compound  theory  d(ad–Ag), shortest, most stable site [Å]  zad − z_top(clean) at the lowest-energy site [Å]  Bader charge in the most favourable adsorption site [e]  magnitude of the adatom's Hirshfeld magnetic moment (spin only) at the lowest-energy site [μB]  relative energy of the hcp site with respect to the fcc site [eV]
a single Ni adatom on Ag(111) under 3% of biaxial tension  r2SCAN+rVV10  2.53  1.82  0.10  1.12  0.011